r2SCAN meta-GGA predicts that cubic TaCu3 (space group Fm-3m, no. 225) has a mean atomic volume of 13.0 Å³/atom.